Calculated properties

## MnScTiO5 (space group P212121)
r2SCAN+U results
enthalpy of formation: -3.10 eV atom⁻¹

## Ba2TaV3O3F18 (space group R32), no spin
hybrid DFT (HSE06) results
enthalpy of formation: -3.21 eV atom⁻¹